DFT results

- (1 1 1) cubic CaCu2In surface (Fm-3m, no. 225): DFT-r2SCAN specific surface energy 0.8 J m-2
- BaAgZnAlTe4 (I-4), (001) surface: r2SCAN+rVV10 (remark: perhaps lowered by a distortion) specific surface energy 0.7 J m-2
- YTe3 (Cmcm), (010) surface: vdW-DF-cx specific surface energy 0.2 J m-2
- (1 0 2) monoclinic Ti4Os5Ge surface (P2_1/m, no. 11): DFT-r2SCAN specific surface energy 3.0 J m-2
- (11-22) hexagonal AcAl2 surface (P6/mmm, no. 191): DFT-r2SCAN specific surface energy 1.1 J m-2
- TlCaPb2SnV3O12 (P-1), (101) surface: DFT-r2SCAN specific surface energy 0.3 J m-2
- (1 0 1) tetragonal TcZn3In8Sn4P16 surface (P-4m2, no. 115): DFT-r2SCAN specific surface energy 0.7 J m-2
- (1 1 1) orthorhombic Cu2O3 surface (Fdd2, no. 43), different surface termination: DFT-r2SCAN (remark: may be polar) specific surface energy 0.8 J m-2